Simulation summary

Task: estimate the r2SCAN result for cubic ZnS (F-43m) with I on 6.25% of the S sites (1.6×10²¹ cm⁻³) (periodic array of neutral dopants, at the undoped r2SCAN lattice, site symmetry -43m) (remark: not checked against measurements).
Answer: avg. NN bond length at the I atom 2.786 Å, shift of I away from its nominal lattice site 0.00 Å and mean undoped-host bond length at the substitution site 2.334 Å